Computed values

## OH-covered m-HfO2(-111) (terminal hydroxyls: 2.3 nm⁻², bridging hydroxyls: 2.3 nm⁻²), MoCl5 adsorbed on a full inhibitor layer of (dimethylamino)trimethylsilane (bound by SiMe3(NMe2) + H* → SiC3H9* + C2H7N; 3.1 per nm²), 1.31 nm² cell
r²SCAN+rVV10 results
nearest-neighbour distance from the molecule's Cl to inhibitor H: 2.91 Å
vertical distance of the precursor's Mo above the undisturbed layer's highest heavy atom: 2.6 Å
net Bader charge on the adsorbed molecule: -0.03 e

## W (110), bare, TaCl5 adsorbed on a full inhibitor layer of butanethiol (bound by BuSH → C4H9S* + ½ H2; 6.1 per nm²), less one molecule per cell,, 1.48 nm² cell
r²SCAN+rVV10 results
remark: it binds more strongly between the inhibitors; the adsorbed precursor is ionized, so this holds only at about one per cell; the reference layer relaxed to a lower form
nearest-neighbour distance from the molecule's Cl to inhibitor H: 2.84 Å
vertical distance of the precursor's Ta above the undisturbed layer's highest heavy atom: 1.8 Å
net Bader charge on the adsorbed molecule: -0.46 e

## pristine (100) surface of TiN, MoCl5 adsorbed on a full inhibitor layer of butanoic acid (bound by nPrCOOH → C4H7O2* + ½ H2; 5.6 per nm²), 1.78 nm² cell
r²SCAN+rVV10 results
remark: the adsorbed precursor is ionized, so this holds only at about one per cell
nearest-neighbour distance from the molecule's Cl to inhibitor H: 2.51 Å
vertical distance of the precursor's Mo above the undisturbed layer's highest heavy atom: 2.0 Å
net Bader charge on the adsorbed molecule: -0.80 e

## Co (0001), bare, MoCl5 adsorbed on a full inhibitor layer of ethanol (bound by EtOH → C2H5O* + ½ H2; 5.4 per nm²), 1.47 nm² cell
r²SCAN+rVV10 results
remark: it binds more strongly between the inhibitors; the adsorbed precursor is ionized, so this holds only at about one per cell
nearest-neighbour distance from the molecule's Cl to inhibitor H: 2.73 Å
vertical distance of the precursor's Mo above the undisturbed layer's highest heavy atom: 2.9 Å
net Bader charge on the adsorbed molecule: -0.82 e